formula; space group; method; net spin moment [μB per atom]
Na2LiMgB6C6; Cm; DFT (r2SCAN); 0.00
Suzuki-phase Na₆MgBr₈; -; DFT (r2SCAN); 0.00
LaRu₂B₂; Fddd, No. 70; revTPSS; 0.00
Li3InP2; Cmce; hybrid DFT (HSE06); 0.00
ThCN; C2/m; DFT (r2SCAN); 0.00
Ba₅Zr₂Ti₂NbN₁₀; P4, No. 75; r2SCAN+rVV10; 0.00
TaNb₅InSb; Pmm2, No. 25; DFT (r2SCAN); 0.00
WRe₃Ru₂B₉; P6₃mc, No. 186; DFT (r2SCAN); 0.00